Calculated properties

According to r2SCAN+rVV10, Ru(acac)3 adsorbed on Ru(0001), with a full layer of H in fcc hollows (adsorbed without dissociation, 0.63/nm²) has a shortest nonbonded distance from adsorbate H to surface Ru of 3.06 Å, a largest change in Ru-O bond length on adsorption of -0.026 Å, a largest change in C-O bond length on adsorption of 0.017 Å and a largest change in C-C bond length on adsorption of 0.013 Å.